Computed values

BaIn₂P₂ [P2₁/m], calculated at 300 K | r2SCAN+rVV10 | cubic forces at classical thermal displacements percent of harmonic: 19 | four phonon percent of heat carrying phonons scattering: 9 | tunnelling percent of conductivity: 4
MgB₁₂C₂ [Imma], p-type carriers | r2SCAN + SOC | Seebeck coefficient at 300 K (doping 1e+18 per cm³): 528 μV/K | Seebeck coefficient at 300 K (doping 1e+19 per cm³): 330 μV/K | Seebeck coefficient at 300 K (doping 1e+20 per cm³): 144 μV/K | Seebeck coefficient at 300 K (doping 1e+21 per cm³): 94 μV/K
Sr2ZnSbP [Cmc21] | r2SCAN and r2SCAN+rVV10 | electronic permittivity: 8.68 | ionic permittivity: 7.01 | refractive index: 2.95 | birefringence: 0.326 | reflectance below the gap: 0.243 | electronic polarisability: 24.7 Å³ per formula unit
YSbS3 [P21/m], holes | r2SCAN + SOC (remark: The undoped crystal's own electrons and holes change the coefficient by 10 μV/K or more up to 10¹⁸ per cm³ at 900 K, and the second set's often at heavier doping and lower temperature too. Those values hang on the gap, and on giving electrons and holes the same relaxation time. r2SCAN usually makes a gap too narrow. HSE06 gives these bands a gap of 1.36 eV) | Seebeck coefficient at 300 K (doping 1e+18 per cm³): 477 μV/K | Seebeck coefficient at 300 K (doping 1e+19 per cm³): 284 μV/K | Seebeck coefficient at 300 K (doping 1e+20 per cm³): 132 μV/K | Seebeck coefficient at 300 K (doping 1e+21 per cm³): 41 μV/K
huntite (CaMg₃(CO₃)₄) | DFT-r2SCAN | rms displacement along one axis at 298 K (Ca): 0.094 Å | rms displacement along one axis at 298 K (Mg): 0.080 Å | rms displacement along one axis at 298 K (C): 0.078 Å | rms displacement along one axis at 298 K (O): 0.102 Å
Ba₂HfZrN₄ [P4mm], calculated at 600 K | DFT-r2SCAN | lattice thermal conductivity within one 100 nm grain (a): 2.7 W/(m K) | lattice thermal conductivity within one 100 nm grain (b): 2.7 W/(m K) | lattice thermal conductivity within one 100 nm grain (c): 1.6 W/(m K)
CoMn(PO₄)₂ [P2₁/m] | r2SCAN+U | magnetic moment: 0.00 μB per atom
Ag4SiO4 [P42/n] | DFT-r2SCAN | electronic permittivity: 5.32 | ionic permittivity: 3.60 | refractive index: 2.31 | birefringence: 0.000 | reflectance below the gap: 0.156 | electronic polarisability: 18.4 Å³ per formula unit
rhombohedral nickel carbide, inner-shell 2p electrons of Ni atoms, reference: NiAl, in space group 221 | DFT-r2SCAN | binding energy from the Fermi level: 852.60 eV | binding energy shift: -0.20 eV | initial state part of the shift: 0.01 eV | screening part of the shift: -0.21 eV
Li7TaO6 [R3] | DFT-r2SCAN (remark: signs depend on the cell's orientation) | piezoelectric strain coefficient (d11): 3.6 pC/N | piezoelectric strain coefficient (d14): 0.9 pC/N | piezoelectric strain coefficient (d15): -5.3 pC/N | piezoelectric strain coefficient (d22): -4.3 pC/N | piezoelectric strain coefficient (d31): -0.5 pC/N | piezoelectric strain coefficient (d33): 0.0 pC/N
PtScTaO6 [P42nm], at 600 K | DFT-r2SCAN | cubic forces at classical thermal displacements percent of harmonic: 20 | four phonon percent of heat carrying phonons scattering: 8 | tunnelling percent of conductivity: 8
MgNi₂TeO₆ [P2₁/c], calculated at 300 K | r2SCAN+U | lattice thermal conductivity within one 100 nm grain (a): 2.2 W/(m K) | lattice thermal conductivity within one 100 nm grain (b): 1.9 W/(m K) | lattice thermal conductivity within one 100 nm grain (c): 1.8 W/(m K)